compound	space group	theory	mean electron effective mass [electron masses]
monoclinic C₃H₅BrCuN₃S	P2₁/c	r2SCAN+rVV10	2.90